Simulation summary

With DFT-PBEsol, we obtain for monoclinic Ca2GaTe4 (P2_1/m) an average DOS within approximately ±0.4 eV of the Fermi level of 0.119 states/eV per atom.
Calculations on trigonal CsGeSbI6 (P312) with MACE-MPA-0 (machine-learned potential) yield a lowest optical-branch frequency at the BZ center (negative for an imaginary mode) of 22.87 cm^-1.
With PET-OMAD-S (machine-learned potential), we obtain for tetragonal Cd3PtAu2 (P4/mmm) a shear modulus (VRH average) of 28.35 GPa, a Young's modulus (Voigt–Reuss–Hill average) of 78.93 GPa, an elastic stiffness coefficient c11 of 150.2 GPa, an elastic stiffness coefficient c12 of 99.05 GPa, an elastic stiffness coefficient c13 of 114.0 GPa and an elastic stiffness coefficient c33 of 146.6 GPa.
Calculations on monoclinic BaGd2Se3 (C2/m) (+0.8% biaxial strain in the (100) plane) with DFT-r2SCAN yield a calculated bandgap energy of 0.00 eV.
Calculations on tetragonal W2NbGe2 (P4/mbm) with DFT (LDA) yield an average DOS within approximately ±0.2 eV of the Fermi level of 0.764 states/eV per atom.
Calculations on tetragonal Ag2CuInS4 (I-42m) (+0.8% biaxial strain in the (001) plane) with DFT-PBEsol yield an elastic strain energy of 0.417 meV/atom and an average of the two in-plane principal stresses (tension taken as positive) of 0.366 GPa.
With r2SCAN+D3(BJ)-ATM, we obtain for trigonal Pt2PdSe6 (P-31m) (+2.25% shear strain between [11-20] and [1-100]) an average DOS within approximately ±0.2 eV of the Fermi level of 0.238 states/eV per atom, an elastic strain energy of 1.830 meV/atom and a σ_shear of 1.261 GPa.
With DFT-r2SCAN, we obtain for orthorhombic Ta2Ir5Rh (Amm2) (remark: doubtful: it includes the strain energy of another functional's geometry) a formation energy per atom of -0.71 eV/atom.
Calculations on SnGeO3 (R-3) (+2% uniaxial strain along [11-20]) with r2SCAN-L yield a hole eff. mass (directional harmonic avg.) of 0.553 m₀.
With DFT-PBEsol, we obtain for monoclinic SbTeSe3 (P2_1/m) (at 3 GPa) a calculated bandgap energy of 0.00 eV.
Calculations on hexagonal NbNi6Ge6 (P6/mmm) with DFT-HSE06 yield an elastic stiffness coefficient c33 of 414.2 GPa, an elastic stiffness coefficient c44 of 77.69 GPa, a Poisson's ratio (Voigt–Reuss–Hill average) of 0.295, a longitudinal wave velocity of the polycrystalline aggregate of 5.797 km s⁻¹, a polycrystalline shear wave velocity of 3.125 km s⁻¹ and an elastic-constant Debye temperature T_D of 443.1 K.
With DFT-r2SCAN, we obtain for rhombohedral Mo3Rh2Cu3 (R32) an elastic stiffness coefficient c33 of 322.1 GPa, an elastic stiffness coefficient c44 of 67.79 GPa, a Poisson's ratio (Voigt–Reuss–Hill average) of 0.339, a longitudinal wave velocity of the polycrystalline aggregate of 5.623 km s⁻¹, a polycrystalline shear wave velocity of 2.774 km s⁻¹ and an elastic-constant Debye temperature T_D of 385.9 K.